{"formula": "HF-modified Si(100) (0.8 HF nm⁻² added to the bare p(2×2) buckled-dimer surface)", "case": "recoil ejection of F from the surface, F knocked outward at 0° to the surface normal, no atom higher, 1 F-Si bond to the substrate, 1.18 nm² supercell at 0 K", "xc": "PBEsol on r2SCAN geometries", "remark": "the same calculation in r2SCAN missed its lab check on differences between elements' cohesive energies", "ΔE for removal of neutral F to infinity (all atoms frozen) [eV]": 6.15}
{"formula": "HfO2(-111) (monoclinic, hydroxylated, 2.3 terminal OH nm⁻² + 2.3 bridging OH nm⁻²)", "case": "F atom (bonded to Hf of the surface) of intact adsorbed ClF3, θ = 0.76 nm⁻²", "xc": "r2SCAN+rVV10", "remark": "partly dissociated, with a bond stretched by over 18%; at best metastable, as a reacted form is lower", "F(adsorbate)-Hf(surface) bond distance [Å]": 2.09, "height z (z = 0 at the top heavy atom of the adsorbate-free surface) [Å]": 0.4}
{"formula": "oxygen vacancy (V_O) in amorphous InGaZnO4 quenched at 270 K/ps", "case": "realization no. 2 of the 168-atom cell", "xc": "HSE06 (relaxed in HSE06)", "remark": "a learned potential made the glass; not checked against measurements; the RPA puts such levels lower in energy; corrected for the glass's own relaxation", "energy separation E_C − E_T for the +2/0 transition between the lowest-energy sites of the two charge states [eV]": -0.16}
{"formula": "clean Ru(0001)", "case": "reaction [C2H5O]* + Ru(chd)(CO)3 → [C2H5O]Ru(chd)(CO)2* + CO (Ru(chd)(CO)3 = tricarbonyl(1,3-cyclohexadiene)ruthenium) at a full inhibitor layer of ethanol (bound by EtOH → C2H5O* + ½ H2; 5.7 per nm²), slab cell with a surface area of 1.57 nm²", "xc": "optB88-vdW//r2SCAN+rVV10", "remark": "not checked against measurements; a spectator ligand has slipped on or left its metal", "energy change of reaction from isolated reactants to adsorbed products [eV]": -0.20, "ΔE_r for non-interacting reactants going to non-interacting products [eV]": 1.22}